| compound | space group | case | method | remark | result |
|---|---|---|---|---|---|
| Al(NH$_2$)$_3$(g) dissociating to Al(NH$_2$)$_2$(g) and NH$_2$(g) | - | - | r2SCAN-D4//ωB97X-D3(BJ) | not checked against measurements | bond dissociation energy at 0 K 4.32 eV |
| β-Si3N4 | P63/m | Cr on Si's site, charge 0, spin 1, about Cs symmetry, nucleus: Si with 4 N at 1.73 to 1.74 Å, 3.12 Å from the atom with the most spin, mean of 2 alike | r2SCAN on HSE06 geometries | - | net spin on the atom (in its Voronoi cell) 0.008 electrons |